Mo on In's site next to interstitial F in bixbyite In2O3 (Ia-3) (charge 0, spin 1, on the In site with 6 O at a mean 2.19 Å, about C1 symmetry, nucleus: In with 6 O at 2.17 to 2.22 Å, 3.39 Å from the atom with the most spin) was studied in DD-PBE0 on HSE06 geometries, where its quadrupolar coupling constant C_Q of ¹¹⁵In equals 165 MHz and its Voronoi atomic spin population ρ equals 0.009 electrons.